Computed values

[hybrid DFT (HSE06)] clausthalite (lead monoselenide), (001) slab, 15.6 Å film: electron affinity = 3.61 eV; vs observed: PbSe (Fm-3m): electron affinity 4.2 eV
[hybrid DFT (HSE06)] AlGaO₃ (space group #161), (11-20) slab, 9.8 Å film: electron affinity = 4.29 eV
[DFT-PBE] Al₄BiAs₂Sb (space group #160), (11-20) slab, 10.7 Å film: electron affinity = 4.31 eV
[DFT (r2SCAN)] ordered PbS₀.₈Te₀.₂ (space group #166), (11-20) slab, 8.6 Å film: electron affinity = 3.30 eV